| compound | space group | method | remark | enthalpy of mixing ΔH_mix from the P4/nmm end members H4NI and H4NBr [meV atom⁻¹] |
|---|---|---|---|---|
| H8N2IBr | P4mm, tetragonal | DFT (PBEsol) | doubtful: it includes the strain energy of another functional's geometry | 2.656 |